compound  symmetry  case  method  result
Zr3Pd4Zn2  C2/m  -  DFT-r2SCAN  mean Bader basin volume (Zr) 14.1 Å³; mean Bader basin volume (Pd) 20.9 Å³; mean Bader basin volume (Zn) 15.1 Å³
La3Y  C2/m  -  DFT-r2SCAN  electrons per atom (filled shells, La 5d) 2.4; band centre from the Fermi level (filled shells, La 5d) -0.92 eV; electrons per atom (filled shells, La 4f) 0.1; band centre from the Fermi level (filled shells, La 4f) -0.57 eV; electrons per atom (filled shells, Y 4d) 1.8; band centre from the Fermi level (filled shells, Y 4d) -0.86 eV
Sc3Cu8In  P3m1  -  DFT-r2SCAN  mean Bader basin volume (Sc) 11.3 Å³; mean Bader basin volume (Cu) 15.2 Å³; mean Bader basin volume (In) 19.9 Å³
NaCrCl4  C2/c  -  r²SCAN+U+rVV10  mean Bader basin volume (Na) 8.9 Å³; mean Bader basin volume (Cr) 9.1 Å³; mean Bader basin volume (Cl) 30.5 Å³
La2SiCl2  R-3m  -  r²SCAN+rVV10  hole mass (in the ab plane) 1.3 m_e; hole mass (along c) 24 m_e
V3WMo4  P4/mmm  -  DFT-r2SCAN  colour CIELAB (L*) 81; colour CIELAB (a*) 0.00; colour CIELAB (b*) 1; colour CIELAB (C*) 2
Cu2AgZn3  P4/mmm  -  DFT-r2SCAN  mean Bader charge (Cu) -0.19 e; mean Bader charge (Ag) -0.25 e; mean Bader charge (Zn) 0.21 e
Hf4Nb2Sn3C3  C2/c  -  DFT-r2SCAN  electrons per atom (filled shells, Hf 5d) 3.0; electrons per atom (filled shells, Nb 4d) 4.1; band centre from the Fermi level (filled shells, Nb 4d) -3.12 eV; electrons per atom (filled shells, Sn 5s) 1.4; band centre from the Fermi level (filled shells, Sn 5s) -8.02 eV; electrons per atom (filled shells, Sn 5p) 2.7
C24H16Au2N8Pt  P-1  -  r²SCAN+rVV10  hole mass (along a) 5.7 m_e; hole mass (at 14° from c) 11 m_e
SrCeInCl6  P-31c  -  DFT-HSE06  calculated band gap 4.5 eV
wurtzite AlP  -  -  r²SCAN with spin–orbit coupling  valence spin splitting 0.00 meV; conduction spin splitting 0.00 meV
Y3Rh4  R-3  -  DFT-r2SCAN  mean Bader charge (Y) 1.61 e; mean Bader charge (Rh) -1.21 e
K3CeSn2Se6  C2/m  -  r²SCAN+rVV10  states at the Fermi level 0.56 per eV per atom
KCrO2  R-3m  -  DFT-HSE06  calculated least direct gap 4.58 eV
La2TlGe2  P4/mbm  -  DFT-r2SCAN  nearest neighbours (Ge–Ge) 2.50 Å; nearest neighbours (La–Ge) 3.17 Å; nearest neighbours (Tl–Ge) 3.19 Å
MgNi6Zn6  Immm  -  DFT-r2SCAN  energy of formation -0.2 eV/atom
Cs2ZnMnCl6  Fm-3m  -  r²SCAN+U+rVV10  energy above hull 28 meV/atom; density 3.91 g/cm³
Na2YF6  P-62m  -  DFT-r2SCAN  absorption of a small sphere in water (400 to 700 nm) 1.3 μm²/μm³; absorption of a small sphere in water (700 to 1350 nm) 17 μm²/μm³
Ti4Cu2Ga5  P2/m  -  DFT-r2SCAN  net moment 0.0 μB/atom
HfMoCr4  F-43m  -  DFT-r2SCAN  shear modulus 72.1 GPa; Young's modulus 196 GPa; Poisson ratio 0.36; density 9.72 g/cm³; hydrostatic bulk modulus 237 GPa; universal anisotropy index 0.15
Sr2PbSe3  Immm  -  r²SCAN+rVV10  mean Bader charge (Sr) 1.50 e; mean Bader charge (Pb) 0.96 e; mean Bader charge (Se) -1.32 e
Cs2Li2HfS4  C2/m  -  DFT-r2SCAN  energy of formation -1.6 eV/atom
MgPt2  Pnma  -  DFT-r2SCAN  permittivity at 633 nm (ε1) -12; permittivity at 633 nm (ε2) 25
BaAuSnGe2  I4mm  Sn-119 Mossbauer data  DFT-r2SCAN  isomer shift against CaSnO3 or SnO2 (Sn) 2.03 mm/s; quadrupole splitting (Sn) 0.48 mm/s; field gradient Vzz (Sn) -5.74 ×10²¹ V/m²; field gradient's asymmetry (Sn) 0.00